Computed values

PBEsol on HSE06 geometries run on 4H-SiC (P63mc), Be on Si's site next to vanadium (V, which isn't a vacancy) on Si's site, 4H polytype, charge 0, spin 1/2, on the hexagonal site of Si and the quasi-cubic site of Si, about C1 symmetry, nucleus: V with 4 C at 1.85 to 1.97 Å, part of the defect, 4.45 Å from the atom with the most spin (remark: transition-metal guests' couplings missed their lab check) finished: Fermi contact contribution to the ⁵¹V hyperfine coupling = -0.13 MHz, axial anisotropy (A∥ − A_iso)/2 of the ⁵¹V hyperfine tensor = 1.86 MHz